DFT results

- PbHg4Te5 (Imm2): r2SCAN formation energy -0.20 eV atom⁻¹
- MgGe2HgTe4 (P2/m): rVV10 (remark: doubtful: it includes the strain energy of another functional's geometry) formation energy -0.19 eV atom⁻¹
- Cd2Zn3S2Se3 (R3m): r2SCAN formation energy -0.82 eV atom⁻¹
- In3Al2NAs4 (R3m): r2SCAN formation energy -0.37 eV atom⁻¹
- Cd3HgZn2Se6 (Cm): PET-OMat-S (machine-learned potential) formation energy -0.57 eV atom⁻¹
- Sc3Ni2Hg (P4/mmm): rMS-RPBEl formation energy -0.50 eV atom⁻¹
- Al6GaP3As4 (R3m): PBEsol formation energy -0.47 eV atom⁻¹
- Hf2Te3Se (Cm): MS2 (remark: doubtful: it includes the strain energy of another functional's geometry) formation energy -0.96 eV atom⁻¹
- KInAg2F4 (Pm): PET-MAD-S 1.6 (machine-learned potential) formation energy -1.87 eV atom⁻¹
- RhCu4 (I4/mmm): HSE06 (remark: doubtful: it includes the strain energy of another functional's geometry) formation energy 0.06 eV atom⁻¹
- NaHfS2 (R-3m): HSE06 formation energy -1.59 eV atom⁻¹
- HfRhPtAl (I-4m2): vdW-DF3-opt1 formation energy -1.03 eV atom⁻¹
- Sr2HfTe4 (Pbam): SevenNet-l3i5+D3(BJ) (machine-learned potential) formation energy -1.29 eV atom⁻¹
- CsK2Au3Bi2 (R-3m): rev-vdW-DF2 formation energy -0.38 eV atom⁻¹
- Zr2InSn (P4/mmm): PET-OMAD-S (machine-learned potential) formation energy -0.44 eV atom⁻¹
- TiPdGe (P-62m): PET-OMat-S (machine-learned potential) formation energy -0.67 eV atom⁻¹
- TaWS3Te (P3m1): RPA@r2SCAN formation energy -0.87 eV atom⁻¹
- SrRuIrSi2 (I-4m2): PBEsol formation energy -0.81 eV atom⁻¹
- Al2RuPd (Fm-3m): RPA@r2SCAN formation energy -0.81 eV atom⁻¹
- ZrTiCo6Al4 (I4/mmm): r2SCAN formation energy -0.44 eV atom⁻¹
- GaAl5P3As3 (P3m1): r2SCAN formation energy -0.64 eV atom⁻¹
- SrMgZn2H4F4 (Cmmm): HSE06 formation energy -1.59 eV atom⁻¹
- HfW2C2 (Immm): r2SCAN formation energy -0.34 eV atom⁻¹
- In4AsP3 (Cm): PBEsol formation energy -0.20 eV atom⁻¹